Simulation summary

Formula & Space group & Method & Remark & Result \\
\hline
ZrP2O6F2 & P-3m1 & r2SCAN+rVV10 & - & distance between the nearest phosphorus and oxygen atoms 1.51 Å; distance between the nearest phosphorus and fluorine atoms 1.55 Å; distance between the nearest zirconium and oxygen atoms 2.07 Å \\
Cd$_4$Te$_3$Se & Pmm2 & HSE & - & computed E$_g$ (direct) 1.39 eV; computed band gap with SOC 1.15 eV; computed direct gap E$_g$,dir with spin-orbit coupling included 1.15 eV \\
Mg$_2$PdAl$_6$ & P$\bar{3}$m1 & r²SCAN & - & n(Pd 4d) per atom summed over filled states 9.4; occupied Pd 4d band center relative to the Fermi level -4.27 eV; n(Al 3p) per atom summed over filled states 2.4; occupied Al 3p band center relative to the Fermi level -3.79 eV \\
Ba$_3$IrN$_3$ & P6$_3$/m & HSE & - & maximum absolute site-projected moment within Ir spheres 0.23 μB; maximum absolute site-projected moment within N spheres 0.16 μB \\
CaCu2Al9 & I41/amd & r²SCAN & - & 11 component of the elastic stiffness tensor in Voigt notation 127 GPa; 12 component of the elastic stiffness tensor in Voigt notation 70.7 GPa; 13 component of the elastic stiffness tensor in Voigt notation 65.4 GPa; 33 component of the elastic stiffness tensor in Voigt notation 109 GPa; 44 component of the elastic stiffness tensor in Voigt notation 29.3 GPa; 66 component of the elastic stiffness tensor in Voigt notation 42.9 GPa \\
CeOBr$_2$ & P2$_1$/m & r2SCAN+rVV10 & - & n(Br 4p) per atom summed over filled states 5.2; occupied Br 4p band center relative to the valence band maximum -1.24 eV \\
Hf$_2$CoAs & P2$_1$/m & r²SCAN & - & density of states at the Fermi level with spin-orbit coupling 0.52 per eV per atom \\
RbGa(NH$_2$)$_4$ & P4/n & r2SCAN+rVV10 & - & n(N 2p) per atom summed over filled states 4.4; occupied N 2p band center relative to the valence band maximum -2.93 eV; n(H 1s) per atom summed over filled states 0.4; occupied H 1s band center relative to the valence band maximum -5.57 eV \\
BaAg$_2$SnSe$_3$S & P1 & r2SCAN+rVV10 & - & electron effective mass at 2° from [011] 0.20 mₑ; electron effective mass at 2° from [101] 0.30 mₑ; electron effective mass at 2° from [110] 0.46 mₑ \\
MgPdAl & Imma & r²SCAN & - & reflectivity at 450 nm 55 %; reflectivity at 550 nm 60 %; reflectivity at 633 nm 62 %; reflectivity at 650 nm 61 % \\
Cs$_2$KRuOF$_5$ & I4mm & r²SCAN & - & n(O 2p) per atom summed over filled states 4.8; occupied O 2p band center relative to the valence band maximum -3.26 eV; n(F 2p) per atom summed over filled states 5.7; occupied F 2p band center relative to the valence band maximum -4.66 eV \\
RbNaPbSe$_2$ & C2/m & r2SCAN+rVV10 & - & absolute value of eQV_zz/h at the sodium nucleus 0.860 MHz; highest-frequency Na NQR line 0.480 MHz; electric field gradient V$_{zz}$ at Pb -11.3 ×10²¹ V/m²; EFG asymmetry parameter η at the Pb site 0.67 \\
PrOsH5 & Cmcm & r²SCAN & 4f levels left out & convex hull distance ΔE$_{hull}$ 0.0 meV atom⁻¹; crystallographic density D$_x$ 8.28 g/cm³; formation enthalpy with spin-orbit coupling -0.480 eV per atom \\
HgH2S & C2/m & HSE & - & computed electronic band gap 1.6 eV \\
CsCN$_3$O$_6$ & P2$_1$/c & HSE & - & computed E$_g$ (direct) 3.64 eV; computed band gap with SOC 3.62 eV \\
Sr$_2$AgAl$_3$Ge$_4$ & P$\bar{4}$m2 & r²SCAN & - & n(Ag 4d) per atom summed over filled states 9.8; occupied Ag 4d band center relative to the Fermi level -5.27 eV; n(Al 3p) per atom summed over filled states 2.1; occupied Al 3p band center relative to the Fermi level -4.59 eV; n(Ge 4s) per atom summed over filled states 1.4; occupied Ge 4s band center relative to the Fermi level -8.82 eV \\
YNpBr6 & C2 & r2SCAN+rVV10 & - & effective mass of holes in a direction inclined at 8° to [101] 9.2 mₑ; b-axis hole effective mass 32 mₑ \\
Sb$_2$AsTe & R$\bar{3}$m & r2SCAN+rVV10 & - & unscreened Drude plasma energy 9.50 eV; plasmonic quality factor −ε$_1$/ε$_2$ at 633 nm 2.9; total solar absorptance of an opaque surface 9 %; luminous transmittance of a 10 nm thick film 18 %; avg. Im ε$_{inter}$ for λ from 800 to 2500 nm 59 \\
Gd2Zn2SbAsO2 & P4mm & r²SCAN & - & total magnetic moment per atom 0.0 μB per atom \\
YZrCu$_3$ & Cmcm & r²SCAN & - & ω$_p$ 3.42 eV; rms Fermi velocity ⟨v_F²⟩^(1/2) 3.40 ×10⁵ m/s; resistivity–mean free path product (ρλ) 15.7 ×10⁻¹⁶ Ω m²; lowest plasma frequency ω$_p$ 2.34 eV; Drude plasma energy (maximum over directions) 4.02 eV; product of bulk resistivity and mean free path (ρ$_{0λ}$) along the optimal axis 11.2 ×10⁻¹⁶ Ω m² \\
MgPt$_5$Zn$_4$ & P4/mmm & r²SCAN & metallic, and in good metals electrons carry most of the heat & Pugh's ratio B/G 2.55; longitudinal sound velocity v$_L$ 4.39 km/s; transverse sound velocity 2.23 km/s; Debye velocity 2.49 km/s; Debye temperature 305 K; κ$_{min}$ 0.83 W/(m·K) \\
Mg$_2$Pt$_2$Al & C2/c & r²SCAN & - & imaginary part of the interband dielectric function at 0.5 eV 78; imaginary part of the interband dielectric function at 0.75 eV 71; imaginary part of the interband dielectric function at 1 eV 47; imaginary part of the interband dielectric function at 1.25 eV 28; imaginary part of the interband dielectric function at 1.5 eV 19; imaginary part of the interband dielectric function at 2 eV 15 \\
Cu2GeSe3 & Cmc21 & r2SCAN shifted to the HSE06 gap & - & computed absorption threshold measured from the band-gap energy 0.03 eV; photon energy hν at the 10 per micron onset of direct absorption 1.51 eV; linear absorption coefficient (direct transitions, 589 nm) 19 per μm; η$_{max}$ of an ideal 0.5 μm thick solar cell (direct transitions only) 24.6 % \\
RhCu$_3$Al$_6$ & Pnnm & r²SCAN & - & distance between the nearest copper and aluminum atoms 2.47 Å; distance between the nearest rhodium and aluminum atoms 2.49 Å \\